With rev-vdW-DF2//r²SCAN+rVV10, we obtain for the etch step (*O)2Si(OH)2 + H3PO4(g) → (*O)Si(OH)2(OPO(OH)2) + *OH (H3PO4 breaking the Si-O back bond; once the site has reacted with 1 H2O) on OH-terminated amorphous SiO2 (4.1 OH nm⁻²) (at the Si atom initially coordinated to four O atoms at 1.61, 1.63, 1.63 and 1.63 Å, breaking the 1.63 Å bond, 1.45 nm² supercell) (remark: r2SCAN+rVV10 missed its lab check on barriers; a higher saddle may lie on the way; one patch of a glass that a learned potential made; one site of one small amorphous model; the surface is metastable, as it has a lower form) a forward barrier from the adsorbed state of 1.15 eV, a TS energy relative to isolated reactants of -0.25 eV and a reverse activation energy of 0.67 eV.

Calculations on the reaction Mo(CH2CHCH2)Cp(CO)2* → Mo(CH2CHCH2)(CO)2* + (Cp)* on Mo(110) precovered with 1.7 (Cp) per nm² (supercell area of 1.75 nm²) with RPBE//rev-vdW-DF2 (remark: an adsorbed state may be short-lived; a lower path may have been missed; only an estimate, as no saddle converged; DFT didn't follow the whole path) yield a forward activation barrier from the adsorbed reactant of 2.02 eV.

Calculations on the Mg + Hg system (two neutral atoms in free space) (energies in the center-of-mass system, classical scattering by the repulsive branch of the lowest state identified) with scalar-relativistic r²SCAN (remark: not checked against measurements) yield a diffusion cross-section Q⁽¹⁾ at E = 100 eV of 4.05 Å², a diffusion cross-section Q⁽¹⁾ at E = 300 eV of 2.44 Å², a diffusion cross-section Q⁽¹⁾ at E = 1000 eV of 1.25 Å² and a diffusion cross-section Q⁽¹⁾ at E = 3000 eV of 0.623 Å².

With LDA, we obtain for polar o-Hf0.5Zr0.5O2 with 6.25% of the cations replaced by Y and 1.56% of the O sites left vacant as compensation (Hf15Zr15Y2O63 SQS (one configuration), (111) film, in-plane strain -2% biaxial, single domain, long axis labelled 1, polarization axis labelled 3 with its sense taken from the fluorite parent) (remark: not checked against measurements) a stiffness matrix element C44 of 86 GPa, a stiffness matrix element C55 of 89 GPa and a stiffness matrix element C66 of 127 GPa.